First-principles data

Compound; Case; Theory; Post-reaction HOMO level of the slab relative to E_vac (any gaseous by-product removed) [eV]; Energy of the slab's lowest unoccupied state relative to the vacuum level after reaction and removal of any gas-phase product [eV]; Change in outward dipole moment per cell from the pre-reaction to the post-reaction surface (any gaseous product removed) [e Å]
OH-terminated α-cristobalite SiO₂(101) with 4.9 OH nm⁻² as single silanols; "reaction O-Y(C5H5)2* + H2O → O-Y(C5H5)(OH)* + CpH (co-reactant's ligand exchange; following O-H* + YCp3 → O-Y(C5H5)2* + CpH; the grafted Y is bonded to one O and one OH of the surface), slab area 1.63 nm² per cell"; r2SCAN+rVV10; -6.21; -1.97; 0.01